Calculated properties

compound  space group  case  method  remark  result
YSc3In2N6  C2/m  (100) surface, 4.9 Å film  DFT (PBEsol)  -  surface energy 2.31 J m-2
monoclinic W₂Se₃Te  #8  neutral Te_W defect (site 2 of 3), supercell size: 24 atoms, reference: pure elements  DFT (LDA)  doubtful: it includes the strain energy of another functional's geometry  formation energy E_f 3.41 eV
rhombohedral Ga₂Al₂P₃As (112̄0) surface  #160  thickness t = 7.9 Å  DFT (LDA)  -  electron affinity 4.36 eV
orthorhombic SnGeO₄  #65  neutral v_Ge defect, supercell size: 24 atoms, reference: pure elements  DFT (PBEsol)  -  formation energy E_f 11.79 eV
Cd2AsCl  P3m1  (11-20) surface, 6.7 Å film  DFT (PBEsol)  -  surface energy 0.20 J m-2
GeSi5  P-1  neutral Ge vacancy, 24-atom cell, Si-rich  PBE+rVV10L  doubtful: it includes the strain energy of another functional's geometry  formation energy E_f 2.92 eV
monoclinic In₅GaAl₄As₂Sb₈  #5  -  PET-OMAD-S (machine-learned potential)  -  longitudinal sound velocity v_l (polycrystalline) 3.899 km/s; transverse wave speed c_T in a polycrystalline solid 2.119 km/s; elastic-constant Debye temperature T_D 225.8 K
hexagonal WP (112̄0) surface  #187  thickness t = 9.6 Å  revPBE  doubtful: it includes the strain energy of another functional's geometry  surface energy 2.26 J m-2
orthorhombic Mg₃NP  #62  -  PET-OMAD-S (machine-learned potential)  -  G_VRH 67.22 GPa; Young's modulus (Voigt–Reuss–Hill average) 162.2 GPa
α-MoGe₂ (010) surface  -  thickness t = 6.9 Å  DFT (r2SCAN)  -  DOS within ~0.2 eV of E_F 0.396 states/eV per atom
trigonal In₂Ga₂SSe₃  #156  Br_S defect, 1 out of 4  PET-OMat-S+D3(BJ) (machine-learned potential)  -  substitution energy E_sub 0.40 eV
trigonal In₆SbAs₂P₃ (101̄0) surface  #157  thickness t = 6.5 Å  DFT (PBE)  -  calculated lowest direct band-gap energy E_dir 1.265 eV
triclinic K₅Te₃  #2  As_Te defect (10-fold site), 1 out of 12  revPBE  doubtful: the moment doesn't fit the electron count, so bands are partly filled on this k-mesh  calculated E_LUMO − E_HOMO 0.000 eV
body-centered tetragonal ZnO (100) surface  -  thickness t = 11.1 Å  MACE-MPA-0 (machine-learned potential)  -  surface energy 0.57 J m-2
tetragonal Ca₄ZnO₅ (110) surface  #87  thickness t = 10.6 Å  DFT (PBE)  -  average nearest-neighbor distance 2.212 Å; film thickness t from the outermost nuclear positions 9.263 Å; minimum nearest-neighbour distance 2.052 Å
monoclinic Sb₄S₃Te₃ (010) surface  #12  thickness t = 8.2 Å  PW91  doubtful: it includes the strain energy of another functional's geometry  surface energy 0.28 J m-2